DFT results

solid C19H46N3SbSi3 (SMILES CC(C)(C)[N]1[Sb]2[N](C(C)(C)C)[Si](C)(C)C([Si]1(C)C)[Si](C)(C)[N]2C(C)(C)C), molecular crystal, space group P21/c, 4 formula units per primitive cell | rev-vdW-DF2 | average Sb–N bond length: 2.093 Å | average Si–N bond length: 1.748 Å | average Si–C bond length: 1.892 Å | shortest intermolecular hydrogen–hydrogen contact distance: 2.14 Å | shortest C···H contact between neighbouring molecules: 2.74 Å | shortest Si···H contact between neighbouring molecules: 3.50 Å